Simulation summary

Q: What does r²SCAN on r²SCAN+rVV10 geometries give for a C atom (in C6H18N3O3Ti; bonded to 3 H and N; one of 5 alike) of the adsorbed product of the step O-Ti(NMe2)3* + O3 → O-Ti(NMe2)2(NMeCH2-OOOH)* (earlier: Ti(NMe2)4 binds at O-H and loses NMe2 as HNMe2) on hydroxylated anatase TiO2(001), with 4.7 terminal OH per nm² (coverage 0.78 per nm²) (remark: the real surface's full reconstruction is left out; the product may have lower forms)?
A: The C Bader charge (ground state) is 0.45 e, the QTAIM charge of C in the presence of the core hole, including the hole's charge is -0.74 e, the Bader electron gain ΔN of the adsorbate in response to core ionization (overestimates the transferred charge) is 0.12 and the CLS_max − CLS_min for C 1s over like atoms (initial state) is 0.27 eV.